DFT results

A Zn atom (neighbours O at 1.84, 1.86 and 1.89 Å; nearest metal Zn at 2.71 Å; 2.8 Å from the defect) at an O vacancy (charge +2; the missing O was bonded to 1 Ga and 2 Zn; nearest metals Ga at 2.5 Å, Zn at 2.8 Å, Zn at 2.9 Å, In at 3.0 Å and Ga at 3.7 Å) in amorphous InGaZnO4 of low density (4.75 g/cm³) was studied in r2SCAN ΔSCF (remark: not checked against measurements; a learned potential made the glass; without the cell's charged background, about 0.2 eV higher per unit of positive charge), where its Zn 2p core-level shift (CLS) from the mean Zn binding energy in the pristine film equals 0.92 eV.